Calculated properties

With HSE06+BSE, we obtain for Rb2CaSe2O8 (space group R-3m, no. 166) an Eb (lowest direct exciton) of 1.774 eV and a RI at 589 nm (incl. excitons) of 1.744. Calculations on YScTl2Se4 (space group P2/m, no. 10) with PET-OMat-S (machine-learned potential) yield an enthalpy of formation of -1.33 eV per atom. With hybrid DFT (HSE06), we obtain for Sr4Zr3O10 (space group I4/mmm, no. 139) (-1% [110] uniaxial strain) a theoretical band gap of 4.79 eV. Calculations on Ag6Pd (space group R-3, no. 148) with hybrid DFT (HSE06) yield an enthalpy of formation of -0.06 eV per atom. With DFT (r2SCAN), we obtain for Mn6Pd5Ni (space group Immm, no. 71) (remark: not the ground state) a cell volume per atom of 14.6 Å3/atom. Calculations on Cu7In (space group Fm-3m, no. 225) with r2SCAN+SOC yield a cell volume per atom of 12.7 Å3/atom. Calculations on FeIrNiGa (space group F-43m, no. 216) with HSE12s yield a magnetic moment per atom of 1.50 μB/atom. With MACE-MPA-0 (machine-learned potential), we obtain for Ti3W3Al2C4 (space group P3m1, no. 156) an enthalpy of formation of -0.56 eV per atom.